Simulation summary

ordered AlP<sub>0.2</sub>As<sub>0.2</sub>Sb<sub>0.6</sub> (space group R3m, no. 160) / vdW-DF-cx / electron effective mass 0.14 m_e
TlGaSSe (space group C2/m) / DFT (LDA) (remark: doubtful: the gap is so narrow that the bands may be inverted) / electron effective mass 0.21 m_e
Sr<sub>4</sub>Y<sub>3</sub>Sc<sub>5</sub>O<sub>16</sub> (space group Pm, no. 6) / DFT-r2SCAN / electron effective mass 0.87 m_e
RbScZnBr6 (space group P312) / DFT-PBEsol (remark: doubtful) / electron effective mass 1.05 m_e